Computed values

Formula	System	Method	Remark	1σ scatter in the centre of gravity of the oxygen K-edge absorption among 33 sites [eV]	Mean O K-edge absorption centroid energy of the 3 O atoms bonded to 1 Ga and 3 Zn (window 528–548 eV, broadening 1 eV, energy scale calibrated to the measured peak of ZnO) [eV]	Mean O K-edge absorption centroid energy of the 5 O atoms bonded to 2 In and 1 Ga (window 528–548 eV, broadening 1 eV, energy scale calibrated to the measured peak of ZnO) [eV]	Normalized first moment of the O K-edge absorption spectrum over 528–548 eV (1 eV broadening, calibrated to the measured ZnO peak, 3-site average for O bound to 2 In, 1 Ga and 1 Zn) [eV]	Normalized first moment of the O K-edge absorption spectrum over 528–548 eV (1 eV broadening, calibrated to the measured ZnO peak, 4-site average for O bound to 1 In, 1 Ga and 1 Zn) [eV]	Normalized first moment of the O K-edge absorption spectrum over 528–548 eV (1 eV broadening, calibrated to the measured ZnO peak, 4-site average for O bound to 1 In, 1 Ga and 2 Zn) [eV]
reduced-density amorphous InGaZnO4 (ρ = 5.53 g cm⁻³)	O atom (of those within 4 Å) whose 1s level changes most at an O vacancy (charge +2)	LAK with a full core hole on r²SCAN geometries	such values missed their lab check; a learned potential made the glass; some sites include a lasting rearrangement of the glass	0.26	538.50	538.33	538.10	538.30	538.34